Calculated properties

crystal  case  method  length of the new Sn-Si bond in the product (shorter of two) [Å]  length of the new Sn-Si bond in the product (longer of two) [Å]
otherwise chlorine-terminated Si(001)-2×1 surface  reaction SnCl2(g) → SnCl2* (addition to dangling bonds; the Sn atom bridges the two sites) at the two atoms of one dimer (bare Si and bare Si), periodic cell with a 2.36 nm² cross section  r2SCAN+rVV10  2.63  2.63